Q: What does PBE+D3(BJ) give for rhombohedral BiSbS3 [R3m]?
A: The calculated bandgap energy is 0.39 eV.

Task: estimate the DFT (r2SCAN) result for orthorhombic Al2Sc2InGa2N7 [Imm2].
Answer: calculated bandgap energy 1.81 eV

Q: What does DFT (PBE) give for monoclinic InGaO3 [Cm]?
A: The calculated bandgap energy is 1.16 eV.
Experimentally, InGaO3 (β-Ga2O3 type, C2/m) has a band gap of 3.3 eV (approximate).

Task: estimate the optB86b-vdW result for Co4GePt [P-6m2] (on the lattice of Co4GeSi).
Answer: calculated bandgap energy 0.00 eV

Task: estimate the optB88-vdW result for Mn3Ir [P63/mmc] (-1.5% uniaxial strain along [1-100]).
Answer: calculated bandgap energy 0.00 eV
As measured, unstrained Mn3Ir (L12 (AuCu3 type), Pm-3m) has a band gap of 0 eV (metallic, no gap).

Q: What does GW (G0W0 from PBEsol) give for orthorhombic Sc3InN4 [Cmmm]?
A: The calculated bandgap energy is 1.77 eV.

Task: estimate the DFT-LDA result for trigonal InGa3Se4 [P3m1] (biaxial ε∥ = -1.5%, (0001) plane).
Answer: calculated bandgap energy 0.78 eV

Task: estimate the rVV10 result for rhombohedral GeScSbTe4 [R3m].
Answer: calculated bandgap energy 0.18 eV